First-principles data

Within HISS, the (110) surface of K2LiGaAs2 (Cmce) (14.4 Å film) is found to have an ionization energy of 3.79 eV.

Within TPSS, Na₄In₃RhSe₈ (R3̄m) is found to have a conduction-band effective mass of 0.40 m_0.